Calculated properties

PBEsol gives a 2D form of hafnium disulfide (HfS₂) an ionization energy of 6.3 eV.
PBEsol predicts that MgPb2TeO6 in Fm-3m (+0.75% biaxial strain in the (001) plane) has a mean electron effective mass of 0.47 m_e.
r2SCAN gives rutile SnO2 in P42/mnm an energy relative to the C2221 structure of -484.5 meV/atom.
LDA gives a sheet of TaInPCl (+3% biaxial strain in its plane) (remark: doubtful: so small a gap may close between the k-points) a calculated band gap of 0.0 eV.